First-principles data

tetragonal Ag2ZrF6 [P42/mnm]; r2SCAN; nearest neighbours (Zr–F): 2.01 Å; nearest neighbours (Ag–F): 2.38 Å
monoclinic Eu2GeSe4 [P21]; r2SCAN+rVV10; nearest neighbours (Ge–Se): 2.36 Å; nearest neighbours (Eu–Se): 3.07 Å
trigonal CaAl2Ge2O8 [P-3]; r2SCAN; nearest neighbours (Al–O): 1.70 Å; nearest neighbours (Ge–O): 1.70 Å; nearest neighbours (Ca–O): 2.41 Å
monoclinic Tb2Cr2C3 [C2/m]; r2SCAN; nearest neighbours (Cr–C): 1.88 Å; nearest neighbours (Tb–C): 2.48 Å
tetragonal KPb2I5 [I4/mcm]; r2SCAN+rVV10; nearest neighbours (Pb–I): 3.14 Å; nearest neighbours (K–I): 3.76 Å
Cu3PSe2S2 [Pmn21]; r2SCAN; nearest neighbours (P–S): 2.12 Å; nearest neighbours (P–Se): 2.24 Å; nearest neighbours (Cu–S): 2.25 Å
cubic Cu3CrSe4 [P-43m]; r2SCAN; nearest neighbours (Cr–Se): 2.34 Å; nearest neighbours (Cu–Se): 2.40 Å
monoclinic Nd2MgRuO6 [P21/c]; r2SCAN; nearest neighbours (Ru–O): 1.98 Å; nearest neighbours (Mg–O): 2.04 Å; nearest neighbours (Nd–O): 2.36 Å
cubic Mg4P6N12Se [I-43m]; r2SCAN; nearest neighbours (P–N): 1.63 Å; nearest neighbours (Mg–N): 2.06 Å; nearest neighbours (Mg–Se): 2.55 Å
SrRu2As2 [I4/mmm]; r2SCAN; nearest neighbours (Ru–As): 2.41 Å; nearest neighbours (Sr–As): 3.37 Å
Al2VCl8 [C2/c]; r2SCAN+U+rVV10; nearest neighbours (Al–Cl): 2.09 Å; nearest neighbours (V–Cl): 2.50 Å
monoclinic Ca2SiO4 [P21/c]; r2SCAN; nearest neighbours (Si–O): 1.62 Å; nearest neighbours (Ca–O): 2.29 Å
Sr2MnTiO6 [Fm-3m]; r2SCAN+U; nearest neighbours (Mn–O): 1.90 Å; nearest neighbours (Ti–O): 1.95 Å; nearest neighbours (Sr–O): 2.72 Å
rhombohedral HfTiF6 [R-3m]; r2SCAN+U; nearest neighbours (Hf–F): 2.00 Å; nearest neighbours (Ti–F): 2.12 Å
triclinic BaS2O7 [P-1]; r2SCAN; nearest neighbours (S–O): 1.44 Å; nearest neighbours (Ba–O): 2.62 Å
triclinic Cs2Al2O(AsO4)2 [P-1]; r2SCAN; nearest neighbours (As–O): 1.64 Å; nearest neighbours (Al–O): 1.69 Å; nearest neighbours (Cs–O): 3.00 Å